α-quartz SiO2(10-10) with 7.6 vicinal silanols per nm², etch step (*O)3SiF + HF(g) → (*O)2SiF2 + *OH (HF breaking the Si-O back bond), 1.31 nm² cell; transition-state theory on HSE06-D3(BJ)//r2SCAN+rVV10 with a CCSD(T) cluster correction (remark: r2SCAN+rVV10 missed its lab check on barriers; a lower path may exist); log10 of the elementary-step rate per free surface site in s⁻¹ from the gas at p = 1 Torr and T = 25 °C: -21.5; log10 of the elementary-step rate per free surface site in s⁻¹ from the gas at p = 1 Torr and T = 250 °C: -11.4; log10 of the elementary-step rate per free surface site in s⁻¹ from the gas at p = 1 Torr and T = 600 °C: -5.9; log base 10 of the per-second reaction rate constant of the adsorbed species at 25 °C: -21.3; log base 10 of the per-second reaction rate constant of the adsorbed species at 250 °C: -6.9; log base 10 of the per-second reaction rate constant of the adsorbed species at 600 °C: 0.8
Ge(100)-(2×1), with one H on each dimer atom, etch step (*Ge)2Ge(OH)2 + HF(g) → (*Ge)GeF(OH)2 + *GeH (HF breaking the Ge-Ge back bond; once the site has reacted with 1 H2O), 1.28 nm² cell; transition-state theory on HSE06-D3(BJ)//r2SCAN+rVV10 (remark: r2SCAN+rVV10 missed its lab check on barriers); log10 of the elementary-step rate per free surface site in s⁻¹ from the gas at p = 1 Torr and T = 25 °C: -21.6; log10 of the elementary-step rate per free surface site in s⁻¹ from the gas at p = 1 Torr and T = 250 °C: -11.2; log10 of the elementary-step rate per free surface site in s⁻¹ from the gas at p = 1 Torr and T = 600 °C: -5.5; log base 10 of the per-second reaction rate constant of the adsorbed species at 25 °C: -19.3; log base 10 of the per-second reaction rate constant of the adsorbed species at 250 °C: -5.3; log base 10 of the per-second reaction rate constant of the adsorbed species at 600 °C: 2.2
otherwise H-covered Si(001)-2×1 with rebonded SB steps, reaction GeH3Cl(g) → GeH3* + Cl* (dissociative adsorption) at two neighbouring rebonded atoms at a step's foot (bare Si and bare Si), 4.73 nm² cell; transition-state theory on RPBE//r2SCAN+rVV10 (remark: r2SCAN+rVV10 missed its lab check on barriers; a lower path may exist); common logarithm of the barrier-crossing frequency per free site, in s⁻¹, from the gas at 1 Torr and 400 °C: 0.2; common logarithm of the barrier-crossing frequency per free site, in s⁻¹, from the gas at 1 Torr and 600 °C: 0.7; common logarithm of the barrier-crossing frequency per free site, in s⁻¹, from the gas at 1 Torr and 800 °C: 1.0; common logarithm of the barrier-crossing frequency per free site, in s⁻¹, from the gas at 1 Torr and 1000 °C: 1.3